DFT results

We ran r2SCAN+rVV10 on TaScB4 in Immm and found that its density is 7.99 g cm⁻³, its ΔE vs. competing phases is -23 meV atom⁻¹, its cohesive energy Ec is 7.23 eV atom⁻¹ and its electronic density of states at the Fermi level N(EF) is 0.11 per eV per atom.

We ran HSE06 on ordered In0.125Ga0.875Sb in F-43m and found that its calculated Eg^SOC is 0.37 eV.